When the gas-phase ion-pair formation e⁻ + SiMe2(OiPr) → SiMe(OiPr)⁺ + CH3⁻ + e⁻ is calculated with CCSD(T)//ωB97X-D3(BJ) (remark: not checked against measurements), the thermochemical onset at 0 K is 9.91 eV.

When the reaction TeCl(NH2)(g) + e⁻ → TeCl⁺(g) + NH2⁻(g) + e⁻ is calculated with ωB97M-V//ωB97X-D3(BJ) (remark: not checked against measurements), the thermochemical onset at 0 K is 10.55 eV.

When the dissociative (e,2e) ionization of gas-phase SbCl2(NCO) to NCO⁺ and neutral SbCl2 is calculated with ωB97M-V//ωB97X-D3(BJ) (remark: not checked against measurements), the thermochemical onset at 0 K is 14.98 eV.

When the gas-phase dissociative ionization e⁻ + MoCl3(NCMe) → MoCl2(NCMe)⁺ (rearranged) + Cl + 2 e⁻ (NCMe: acetonitrile) is calculated with PBE0-D3(BJ)//ωB97X-D3(BJ) (remark: not checked against measurements), the thermochemical onset at 0 K is 10.46 eV.

When the dipolar dissociation (DD) channel e⁻ + SnH2(OH2) → H⁻ + [SnH(OH2)]⁺ + e⁻ (gas phase) is calculated with B2GP-PLYP-D3(BJ)//ωB97X-D3(BJ) (remark: not checked against measurements), the thermochemical onset at 0 K is 8.31 eV.

We ran ωB97M-V//ωB97X-D3(BJ) on the dipolar dissociation (DD) channel e⁻ + IrH(PF3)2 → H⁻ + [Ir(PF3)2]⁺ + e⁻ (gas phase) (remark: not checked against measurements) and found that its thermochemical onset at 0 K is 10.00 eV.

We ran r2SCAN-D4//ωB97X-D3(BJ) on the gas-phase ion-pair formation e⁻ + HfCl4(thf) → HfCl4⁻ + THF⁺ + e⁻ (thf: tetrahydrofuran) (remark: not checked against measurements) and found that its thermochemical onset at 0 K is 8.72 eV.

When the reaction S(OH)2(g) + e⁻ → S(OH)⁺(g) + OH⁻(g) + e⁻ is calculated with r2SCAN-D4//ωB97X-D3(BJ) (remark: not checked against measurements), the thermochemical onset at 0 K is 10.73 eV.

We ran CCSD(T)//ωB97X-D3(BJ) on the dissociative (e,2e) ionization of gas-phase ZrF2(NH2) to NH2⁺ and neutral ZrF2 (remark: not checked against measurements; a ground state's spin is unsure) and found that its thermochemical onset at 0 K is 15.78 eV.

When the gas-phase dissociative electron attachment e⁻ + ReO3(OH) → ReO2(OH) + O⁻ is calculated with CCSD(T)//ωB97X-D3(BJ) (remark: not checked against measurements; some of this molecule's thresholds have a large triples correction), the thermochemical onset at 0 K is 4.45 eV.

We ran ωB97M-V//ωB97X-D3(BJ) on H⁺ fragment ion production via e⁻ + H2Se → SeH + H⁺ + 2e⁻ in the gas phase (remark: not checked against measurements) and found that its thermochemical onset at 0 K is 16.71 eV.

When the gas-phase dissociative electron attachment e⁻ + Hdmpd → CH3CCHC(CH2)CH3⁻ + CH3 (parent molecule: 2,4-dimethyl-1,3-pentadiene) is calculated with ωB97M-V//ωB97X-D3(BJ) (remark: not checked against measurements), the thermochemical onset at 0 K is 3.06 eV.

We ran B2GP-PLYP-D3(BJ)//ωB97X-D3(BJ) on electron-impact cracking of AcOH gas to HOCO⁺ + CH3 + 2e⁻ (parent molecule: acetic acid) (remark: this method's mean absolute error is over its lab check's limit) and found that its thermochemical onset at 0 K is 11.94 eV.

We ran ωB97M-V//ωB97X-D3(BJ) on F⁺ fragment ion production via e⁻ + C2F5CN → CF3CFCN + F⁺ + 2e⁻ in the gas phase (parent molecule: pentafluoropropionitrile) and found that its thermochemical onset at 0 K is 21.97 eV.

When the gas-phase dissociative electron attachment e⁻ + Hf(NH2)(NMe2) → Hf(NH2) + NMe2⁻ is calculated with B2GP-PLYP-D3(BJ)//ωB97X-D3(BJ) (remark: not checked against measurements), the thermochemical onset at 0 K is 3.61 eV.

We ran CCSD(T)//ωB97X-D3(BJ) on the gas-phase dissociative ionization e⁻ + AgCl(CO) → AgCl⁺ + CO + 2 e⁻ (remark: not checked against measurements) and found that its thermochemical onset at 0 K is 11.03 eV.